Simulation summary

| formula | system | functional | remark | Zr Bader charge (ground state) [e] | Bader charge on Zr in the core-hole state, including the charge of the hole [e] |
|---|---|---|---|---|---|
| hydroxylated monoclinic ZrO2(-111), with 4.5 bridging OH per nm² | surface Zr atom (bonded to 8 O; 1.9 Å below the adsorbate-free surface's top heavy atom) beside intact adsorbed BCl3, coverage 0.75 per nm² | r2SCAN on r2SCAN+rVV10 geometries | a bond of the surface opens | 2.67 | 2.71 |